Crystal, System, Method, Remark, "Domain-wall motion barrier without the defect, for the same wall area [eV]"
180° domain wall on (100) in tetragonal PbTiO3 containing an O vacancy, "epitaxially strained to SrTiO3 (a and b fixed), charge state q = +2, defect at fractional coordinates (0.5, 0.5, 0) of the non-polar parent cell, one defect per 145 Å² of wall, planar wall motion", LDA on r2SCAN+rVV10 geometries, not checked against measurements; may not be converged with the cell's length, 0.849